Calculated properties

formula; system; functional; remark; result
C_O with added H near the a-Al2O3/a-InGaZn4O7 interface; z = 1.9 Å into amorphous InGaZn4O7, with z = 0 at interface 1; TASK; "one site in one model; a metastable level in HSE06; the glass itself may hold the carrier; the passivant doesn't stay bonded at the defect; includes a wider rearrangement of the stack; an unsure charge correction; the same calculation in HSE06 missed its lab check"; transition level above valence band of amorphous InGaZn4O7 (+7/+5) 1.75 eV
interstitial Cu near the a-HfO2/a-InGaZn4O7 interface; a-InGaZn4O7, 1.7 Å from interface 2, bonding 4 O (charge +3) / 3 O + 2 Zn (charge +1); HISS; "one site in one model; includes a wider rearrangement of the stack; the defect moves or rebonds away from this site; its depth differs with its charge"; transition level above valence band of amorphous InGaZn4O7 (+3/+2) 1.01 eV